## a free-standing (011) film of 8 cation layers cut from polar orthorhombic (Pca21) Hf0.5Zr0.5O2, polar axis c, Hf and Zr in alternate planes, with 1 × (Cl⁻ added on the positive face and H⁺ added on the negative face) per 37 Å² cell
HSE06 on r2SCAN+rVV10 geometries results
remark: not checked against measurements; sensitive to the arrangement of H; the k-mesh can miss a band edge
ionisation energy of the positively polarised face: 9.06 eV
VBM depth below the vacuum level of the negative polar face: 6.24 eV
electron affinity of the positive polar surface: 4.25 eV
electron affinity E$_{vac}$ − E$_C$ on the side with negative bound polarization charge: 1.42 eV
computed E$_{gap}$ (counting any surface states): 4.82 eV

## freestanding (111)-oriented HfO$_2$ thin film 5 cation layers thick, cut from the ferroelectric orthorhombic Pca2_1 phase, polar axis along c, 3 H$_2$O adsorbed on each surface per 45 Å² cell
r2SCAN+rVV10 results
remark: not checked against measurements; sensitive to the arrangement of H; the k-mesh can miss a band edge
ionisation energy of the positively polarised face: 4.90 eV
VBM depth below the vacuum level of the negative polar face: 7.00 eV
electron affinity of the positive polar surface: 1.13 eV
electron affinity E$_{vac}$ − E$_C$ on the side with negative bound polarization charge: 3.22 eV
computed E$_{gap}$ (counting any surface states): 3.77 eV